Calculated properties

amorphous Al2O3 with 7.2 OH per nm², reaction RuCpEt(CO)2 → Ru(C5H5)Et(CO)* + CO (RuCpEt(CO)2 = dicarbonyl(cyclopentadienyl)(ethyl)ruthenium), 1.11 nm² cell
functional: r2SCAN+rVV10
remark: this method missed its lab check on barriers; includes a surface proton's move; one patch of a glass that a learned potential made; the slab has a lower form
activation barrier (from the adsorbed state): 2.21 eV

clean (111) facet of Cu, reaction AlMe2(OiPr) → C5H12AlO* + H* (by C-H scission; AlMe2(OiPr) = isopropoxodimethylaluminium), 0.88 nm² cell
functional: optB88-vdW//r2SCAN+rVV10
remark: r2SCAN+rVV10 missed its lab check on barriers
activation barrier (from the adsorbed state): 0.85 eV
transition-state energy (relative to the separated reactants): -0.43 eV

Ge(110), with one H on each top Ge atom, etch step (*Ge)(*GeH)2GeH + HF(g) + H2O(g) → (*Ge)(*GeH)GeHF + *GeH2 + H2O(g) (HF breaking the Ge-Ge chain bond, with H2O as the proton's relay), 1.36 nm² cell
functional: r2SCAN+rVV10
remark: this method missed its lab check on barriers; a lower path may exist
activation barrier (from the adsorbed state): 2.08 eV
transition-state energy (relative to the separated reactants): 1.36 eV
reverse barrier (from the adsorbed products): 1.12 eV

native cobalt oxide, modelled as wurtzite CoO(0001) with 5.7 bridging OH/nm², reaction O-H* + MoO2Cl2 → O-MoO2Cl* + HCl, 1.40 nm² cell
functional: r2SCAN+rVV10
remark: this method missed its lab check on barriers; a lower path may exist; a structure isn't fully relaxed; includes a rearrangement of the surface; other bonds change too
activation barrier (from the adsorbed state): 1.45 eV

Si(110), with one H on each top Si atom, etch step (*Si)(*SiH)2SiH + HBr(g) → (*Si)(*SiH)SiHBr + *SiH2 (HBr breaking the Si-Si chain bond), 1.25 nm² cell
functional: HSE06-D3(BJ)//r2SCAN+rVV10
remark: r2SCAN+rVV10 missed its lab check on barriers
activation barrier (from the adsorbed state): 1.68 eV
transition-state energy (relative to the separated reactants): 1.48 eV
reverse barrier: 1.47 eV
overall barrier (largest rise from any state to a later one): 1.68 eV

F-terminated Si<sub>0.5</sub>Ge<sub>0.5</sub>(100)-(2×1) surface with one F per dimer atom, etch step (*Ge)(*GeF)(*Si)SiF → the surface without it + SiF2(g) (SiF2 leaving, with its neighbour's F), at a site where one Si atom starts bonded to F at 1.59, Si at 2.36, Ge at 2.39, Ge at 2.47 Å, 1.22 nm² cell
functional: HSE06-D3(BJ)//r2SCAN+rVV10
remark: r2SCAN+rVV10 missed its lab check on barriers; for the first to leave a perfect terrace; one random arrangement of the alloy; the products lie above the transition state; the saddle covers only part of the step; the saddle may be that of another motion
activation barrier (from an intermediate): 2.93 eV

surface-fluorinated β-Ga<sub>2</sub>O<sub>3</sub>(010), 11.6 F nm⁻², ligand transfer F* + GeCl4 → Cl* + GeFCl3, which hands Cl to a top Ga atom (originally bonded to 3 F and 2 O), 1.37 nm² cell
functional: r2SCAN+rVV10
remark: this method missed its lab check on barriers; the surface is metastable, as it has a lower form
activation barrier (from the adsorbed state): 0.53 eV
transition-state energy (relative to the separated reactants): -0.36 eV
reverse barrier (from the adsorbed products): 0.24 eV

alpha-cristobalite SiO<sub>2</sub> (101) surface, single silanol coverage 4.9 /nm², reaction O-GaEt2* → O-GaHEt* + CH2=CH2 (β-hydride elimination; following O-H* + GaEt3 → O-GaEt2* + C2H6; the grafted Ga is bonded to one O and one OH of the surface), 1.63 nm² cell
functional: ωB97M-V//r2SCAN+rVV10
remark: not checked against measurements
activation barrier: 2.22 eV
reverse barrier (from the adsorbed products): 0.88 eV

unpassivated Ir(111) surface, reaction Br* + H* → HBr (ligand's removal by adsorbed hydrogen; following HBr → Br* + H*), 1.02 nm² cell
functional: r2SCAN+rVV10
remark: not checked against measurements
activation barrier: 1.57 eV
reverse barrier (from the adsorbed products): 0.02 eV
overall barrier (largest rise from any state to a later one, desorption included): 2.02 eV

bare TiN(100), reaction HexSH → SH* + C6H13* (HexSH = hexanethiol), 1.16 nm² cell
functional: RPBE//r2SCAN+rVV10
remark: r2SCAN+rVV10 missed its lab check on barriers; crowded by its periodic images
activation barrier (from the adsorbed state): 0.95 eV
transition-state energy (relative to the separated reactants): 1.26 eV

H-covered 4H-SiC(000-1) with bilayer steps, apart from the reacting sites, reaction SiH2Cl* + H* → SiH2* + HCl(g) (elimination from an adsorbed fragment; the group's Cl leaves with the other site's H, and its Si atom bonds to that site) at an atom of a step's edge and the lower terrace's nearest (Si-SiH2Cl and C-H), 2.62 nm² cell
functional: HSE06-D3(BJ)//r2SCAN+rVV10
remark: not checked against measurements
activation barrier: 2.93 eV
reverse barrier (from the adsorbed products): 1.54 eV

adsorbate-free monoclinic ZrO<sub>2</sub>(-111), reaction SiMe3(NMe2) → SiMe3* + NMe2* (dissociative adsorption), 1.33 nm² cell
functional: ωB97M-V//r2SCAN+rVV10
remark: r2SCAN+rVV10 missed its lab check on barriers; a lower path may exist
activation barrier (from the adsorbed state): 0.98 eV
transition-state energy (relative to the separated reactants): -0.48 eV
reverse barrier: 0.58 eV
overall barrier (largest rise from any state to a later one): 0.98 eV

amorphous Ta<sub>2</sub>O<sub>5</sub> with 4.7 OH/nm², reaction O-H* + MoO2Br2 → O-MoO2Br* + HBr, 1.27 nm² cell
functional: HSE06-D3(BJ)//r2SCAN+rVV10
remark: r2SCAN+rVV10 missed its lab check on barriers; a lower path may exist; includes a surface proton's move; one patch of a glass that a learned potential made; the slab has a lower form
activation barrier (from the adsorbed state): 0.60 eV

clean AlAs (110) facet, reaction AsH3(g) → AsH2* + H* (dissociative adsorption; AsH2 goes to the Al atom and H to the As atom) at two bonded surface atoms (bare Al and bare As), 1.36 nm² cell
functional: r2SCAN+rVV10
remark: this method missed its lab check on barriers; a higher saddle may lie on the way
activation barrier (from the adsorbed state): 1.11 eV
transition-state energy (relative to the separated reactants): 0.29 eV
reverse barrier: 0.55 eV

amorphous HfO<sub>2</sub> with 6.7 OH/nm², reaction Hthd → thd* + H* (by O-H scission; Hthd = 2,2,6,6-tetramethyl-3,5-heptanedione (enol)), 2.39 nm² cell
functional: HSE06-D3(BJ)//r2SCAN+rVV10
remark: r2SCAN+rVV10 missed its lab check on barriers; a lower path may exist; an unconfirmed saddle; one patch of a glass that a learned potential made; other bonds change too
activation barrier (from the adsorbed state): 0.01 eV
transition-state energy (relative to the separated reactants): -1.76 eV

clean Si0.75Ge0.25(001)-2×1, strained to the lattice of Si (−1.0%), reaction Si2H6(g) → Si2H5* + H* (dissociative adsorption) at the two atoms of one dimer (bare Ge and bare Ge), 2.36 nm² cell
functional: RPBE//r2SCAN+rVV10
remark: r2SCAN+rVV10 missed its lab check on barriers; one random arrangement of the alloy
activation barrier (from the adsorbed state): 0.72 eV
transition-state energy (relative to the separated reactants): 0.83 eV
reverse barrier: 1.63 eV
overall barrier (largest rise from any state to a later one): 0.83 eV